First-principles data

[HSEsol] Cr6SnP [Pm-3, no. 200]: density of states within about 0.2 eV of the Fermi level = 0.531 states/eV per atom
[LDA] PtWTe4 [R-3m, no. 166]: density of states within about 0.2 eV of the Fermi level = 0.407 states/eV per atom
[r²SCAN] Sn6SSe4Te [P3m1]: density = 5.856 g/cm³, mean distance to the nearest neighbour = 2.900 Å, lattice constant a = 4.260 Å, mean distance from the Sn site to its first shell of neighbours = 3.026 Å
[HSE06] CaTiGe2O7 [C2, no. 5], under biaxial strain of +1% in the (001) plane: volume = 12.5 Å³ per atom
[rVV10] C6H8N2O2Te [P2_1/c, no. 14]: mean distance from the Te site to its 4 nearest neighbours = 1.954 Å
[PBEsol] FeCu3 [I4/mmm, no. 139]: longitudinal speed of sound in a polycrystal = 5.351 km/s, transverse speed of sound in a polycrystal = 2.685 km/s, elastic Debye temperature = 398.4 K
[LDA] Mg2BeCd3Te6 [P3m1, no. 156], under biaxial strain of -1.5% in the (0001) plane: calculated band gap = 0.88 eV
[r2SCAN+D3(BJ)] C3F5AuClN [P2_1/m, no. 11]: mean electron mass = 1.53 electron masses